First-principles data

Compound & Functional & Remark & Reaction threshold energy from thermochemistry at 0 K [eV] \\
\hline
gas-phase dissociative ionization e⁻ + GeMeI2 → GeI2 + CH3⁺ + 2 e⁻ & CCSD(T)//ωB97X-D3(BJ) & not checked against measurements & 11.23 \\
NH$_{2}$⁺ + GaF$_{2}$ + 2e⁻ fragmentation channel of gas-phase GaF$_{2}$(NH$_{2}$) under electron impact & r2SCAN-D4//ωB97X-D3(BJ) & not checked against measurements & 14.56 \\
dissociative ionization of gaseous SiF(OH) into Si(OH) + F⁺ + 2 e⁻ by electron impact & r2SCAN-D4//ωB97X-D3(BJ) & not checked against measurements & 23.95 \\
the gas-phase ion-pair formation e⁻ + Hf(GeH3)Cl3 → HfCl3⁺ + GeH3⁻ + e⁻ & ωB97M-V//ωB97X-D3(BJ) & not checked against measurements & 8.76 \\
gas-phase dissociative ionization e⁻ + TaEtCl4 → TaEtCl3⁺ (rearranged) + Cl + 2 e⁻ & r2SCAN-D4//ωB97X-D3(BJ) & not checked against measurements & 10.52 \\
gas-phase dissociative ionization e⁻ + YH(NHMe)2 → Y(NHMe)2⁺ + H + 2 e⁻ & CCSD(T)//ωB97X-D3(BJ) & not checked against measurements & 8.37 \\
gas-phase dissociative electron attachment e⁻ + ZnCpCl → ZnCp⁻ + Cl & B2GP-PLYP-D3(BJ)//ωB97X-D3(BJ) & not checked against measurements & 2.42 \\
dissociative ionization of gaseous CFI$_{2}$ into CFI + I⁺ + 2 e⁻ by electron impact & CCSD(T)//ωB97X-D3(BJ) & not checked against measurements & 11.60 \\